DFT results

PdNi8 [No. 139] / DFT-r2SCAN / enthalpy of formation: 0.02 eV/atom
Sn3FeLa3 [No. 12] / DFT-r2SCAN / mean atomic volume: 29.1 Å³ per atom
RuCoMn2 [No. 44] / DFT-r2SCAN / maximum local spin magnetic moment μ_spin within a sphere: 3.52 μ_B
LuPo [Fm-3m] / r2SCAN+rVV10 / Lu 5d PDOS at EF (states/eV/Lu atom): 1.04 / Lu 4f PDOS at EF (states/eV/Lu atom): 0.001 / Po 6p PDOS at EF (states/eV/Po atom): 0.067
AlZnCu4 [No. 12] / DFT-r2SCAN / C46: -2.0 GPa
InTlMg2 [No. 166] / DFT-r2SCAN / Tl 6s PDOS at EF (states/eV/Tl atom): 0.076 / Tl 6p PDOS at EF (states/eV/Tl atom): 0.45 / In 5s PDOS at EF (states/eV/In atom): 0.097 / In 5p PDOS at EF (states/eV/In atom): 0.44
ScAuS2 [No. 13] / DFT-r2SCAN / energy above the ground-state hull: 47 meV per atom / cohesion energy: 4.71 eV/atom / theoretical density: 5.86 g/cc / ΔHf (incl. SOC): -1.357 eV/atom
Pt3YSb [No. 107] / DFT-r2SCAN / mean atomic volume: 20.2 Å³ per atom